formula  symmetry  case  functional  remark  result
Ta2MoPd  P4/mmm, #123  -  WC  -  DOS within ~0.2 eV of EF 0.829 states/eV per atom; average vF 4.227 10⁵ m/s
Sc6Zr2O(100) surface  C2/m, #12  11.6-Å-thick slab  HSE06  -  DOS within ~0.2 eV of EF 0.654 states/eV per atom
NbVMo2  Fm-3m  (110) surface, 6.6 Å film  r2SCAN  -  DOS within ~0.2 eV of EF 1.158 states/eV per atom
SrCaPtAu(110) surface  F-43m, #216  7.6-Å-thick slab  HSE06  doubtful  DOS within ~0.2 eV of EF 0.246 states/eV per atom
Sn3Te(110) surface  P4/mmm, #123  9.2-Å-thick slab  r²SCAN+SOC  doubtful  DOS within ~0.2 eV of EF 0.438 states/eV per atom
SrIrIn2Ga2(001) surface  Pmma, #51  7.3-Å-thick slab  r2SCAN  doubtful  DOS within ~0.2 eV of EF 0.837 states/eV per atom
AuAgSn2(010) surface  P21/m, #11  4.3-Å-thick slab  PBEsol  -  DOS within ~0.2 eV of EF 0.473 states/eV per atom
Pd2Cu7(11-20) surface  P-31m, #162  4.5-Å-thick slab  HSE06  doubtful  DOS within ~0.2 eV of EF 0.170 states/eV per atom
ScAgSn  P63mc, #186  -  HSE06  -  DOS within ~0.2 eV of EF 0.141 states/eV per atom
VCr3(110) surface  Cmcm, #63  9.3-Å-thick slab  PBEsol  -  DOS within ~0.2 eV of EF 0.816 states/eV per atom
CaLa2Zn  Immm, #71  -  PBEsol  -  DOS within ~0.2 eV of EF 0.973 states/eV per atom; average vF 3.072 10⁵ m/s
AgAl7(11-20) surface  R-3m, #166  7.2-Å-thick slab  r²SCAN+D3(BJ)-ATM  -  DOS within ~0.2 eV of EF 0.353 states/eV per atom